DFT results

With DFT (r2SCAN), we obtain for LuVB4 (P6/mmm) a density of 8.07 g/cm³, a cohesive energy of 6.42 eV/atom and a states at Fermi level of 0.204 per eV per atom.
With DFT (r2SCAN), we obtain for LiSr2PdH6 (Fm-3m) a density of 4.30 g/cm³, an energy above competing phases of 85 meV/atom, a cohesive energy of 2.84 eV/atom and a states at Fermi level of 0.19 per eV per atom.